Computed values

r2SCAN gives Ca2 P4 Pa1 Sc1 (space group P2/m, #10) a nearest neighbours (Pa–P) of 2.72 Å, a nearest neighbours (Sc–P) of 2.72 Å and a nearest neighbours (Ca–P) of 2.93 Å.
r2SCAN predicts that Sr2Ga7Sn (space group P-4m2) has a nearest neighbours (Ga–Ga) of 2.50 Å, a nearest neighbours (Ga–Sn) of 2.74 Å and a nearest neighbours (Sr–Ga) of 3.42 Å.
r2SCAN+rVV10 gives Cs1 Eu1 S3 Zn1 (space group Cmcm, #63) a nearest neighbours (Zn–S) of 2.31 Å, a nearest neighbours (Eu–S) of 2.79 Å and a nearest neighbours (Cs–S) of 3.50 Å.
r2SCAN predicts that La4 N5 Y1 (space group I4, #79) has a nearest neighbours (Y–N) of 2.29 Å and a nearest neighbours (La–N) of 2.49 Å.